Simulation summary

With r2SCAN+rVV10, we obtain for the monoclinic copper germanium sulfide (0 0 1) surface (space group No. 9) (remark: may be polar) a surface energy per unit area of 0.56 J m⁻².

With DFT (r2SCAN), we obtain for the IrHf<sub>2</sub>Ge (1 0 -1) surface (space group No. 11) a surface energy per unit area of 1.62 J m⁻².

With DFT (r2SCAN), we obtain for the Nb<sub>2</sub>Sr<sub>5</sub>O<sub>10</sub> (1 1 0) surface (space group No. 36) a surface energy per unit area of 0.83 J m⁻².

With r2SCAN+rVV10, we obtain for the SnMgCu<sub>2</sub>Te<sub>4</sub> (1 0 1) surface (space group No. 82) a surface energy per unit area of 0.51 J m⁻².

Calculations on the (023) surface of Hf2ZrN4 (space group Cmcm) with DFT (r2SCAN) yield a surface energy per unit area of 1.73 J m⁻².

Calculations on the A15 trichromium silicide (2 1 0) surface with DFT (r2SCAN) yield a surface energy per unit area of 2.52 J m⁻².

Calculations on the MoWB (1 0 1) surface (space group No. 69) with DFT (PBEsol) yield a surface energy per unit area of 3.60 J m⁻².

Calculations on the CsCl-type ZnZr (2 2 1) surface with DFT (r2SCAN) yield a surface energy per unit area of 1.97 J m⁻².